First-principles data

crystal	space group	system	method	remark	result
Ba2SrCl6	P-62m	S substituting for Cl (12-fold site), 1 in 36	HSE	doubtful	maximum local spin moment 0.784 μB
Ca2Ru4B2SnSi3	I4mm	-	r²SCAN	-	crystallographic density Dx 6.220 g/cm3; mean NN distance 2.338 Å; a-axis lattice constant 5.849 Å; length of lattice vector c 11.07 Å; average bond length from Si to its 5 closest atoms 2.514 Å; average bond length from Sn to its 5 closest atoms 2.665 Å
Pb4SSe2Te	R3m	(11-20) surface, 10.8 Å film	HSE	-	surface energy per unit area 0.34 J m-2
tetragonal double perovskite barium yttrium tantalate(100)	-	11.8 Å film	PET-OMAD-S+D3(BJ) (machine-learned potential)	-	surface energy per unit area 1.56 J m-2
TiRb2F5	P4/mmm	Br-on-F substitution (2-fold site), 1 in 20	GAM	-	DOS near EF (about ±0.4 eV) 0.342 states/eV per atom; spin polarisation of the electronic states near the Fermi level 99.86 %; total spin magnetic moment of the cell 4 μB; maximum local spin moment 0.962 μB
NiLaO6I(11-20)	P312	5.2 Å film	GGA-PBEsol	-	valence band maximum below the vacuum level 5.90 eV
Al5Cu2AgCo2	Cm	-	HSE	doubtful: it includes the strain energy of another functional's geometry	ΔHf -0.14 eV/atom
YFrO2(11-20)	P63/mmc	5.3 Å film	r²SCAN	-	surface energy per unit area 0.78 J m-2